First-principles data

At the GGA-PBEsol level, D0c Pt3Al shows an elastic tensor component C33 of 333.7 GPa, an elastic tensor component C44 of 115.2 GPa, a maximum zone-centre vibrational frequency of the computational cell of 288.8 cm⁻¹, a ν_VRH of 0.342, a longitudinal acoustic velocity (polycrystalline average) of 4.590 km/s and a polycrystalline shear wave velocity of 2.248 km/s.
According to r²SCAN, Zr2HfN3 in P-3m1, No. 164 has an elastic tensor component C33 of 438.5 GPa, an elastic tensor component C44 of 191.7 GPa, a ħω_p (directional average) of 8.238 eV, an ab-plane unscreened plasma frequency of 8.361 eV, a Drude plasma energy ħω_p along the c axis of 7.987 eV and a direction-averaged resistivity scaling figure of merit (ρ0λ) of 7.387 10⁻¹⁶ Ω m².